| crystal | space group | case | functional | change in total cell magnetisation on addition of one nitrogen atom [μB] |
|---|---|---|---|---|
| Ti6Ni7Ga16 | Fm-3m, #225 | N in an interstitial position | BEEF-vdW | 0.00 |
| Mn3C2 | R-3c, #167 | N in an interstitial position | DFT-r2SCAN | -3.18 |